Computed values

| crystal | space group | system | functional | remark | result |
|---|---|---|---|---|---|
| Mn$_{2}$YGeSi | - | (100) slab, approximately 8 Å thick, with Cr on the outermost Mn sites | DFT-PBEsol | - | WF 4.25 eV |
| NbWS$_{4}$ | P$\bar{6}$m2 | neutral W-site vacancy (V$_{W}$), 24-atom supercell, elemental reference states | PET-OMAD-S (machine-learned potential) | doubtful: it includes the strain energy of another functional's geometry | energy of formation 6.23 eV |
| Sb$_{2}$ScBiSe$_{3}$Te$_{3}$ | Pm | - | PET-OMAD-S+D3(BJ) (machine-learned potential) | - | ΔE$_{f}$ -0.54 eV atom⁻¹ |
| LiNbO3-type zinc metagermanate | - | Re-for-Ge substitution (Re$_{Ge}$), 1 in every 8 substituted | DFT-HSE06 | doubtful: differences from other cells or methods may come from unequal k-meshes, smearings or other settings | highest spin magnetic moment among all atomic sites 1.738 μ_B |